DFT results

According to DFT (PBE), LaFe$_{2}$SbO$_{6}$ in No. 155 (remark: not the ground state) has a ΔE$_{f}$ of -1.72 eV atom⁻¹.
At the DFT (r2SCAN) level, PdNiSi in No. 189 shows a mean atomic volume of 12.4 A^3/atom.
At the PW91 level, a two-dimensional structure of Ba$_{3}$SnO$_{4}$ (+2% uniaxial strain along a shortest lattice vector, other dimensions held) shows a computed smallest valence-to-conduction band gap at the same k-point of 1.198 eV.
According to PBE+U, Tl$_{2}$NiAlF$_{7}$ in No. 74 has a magnetization M of 0.00 μB/atom.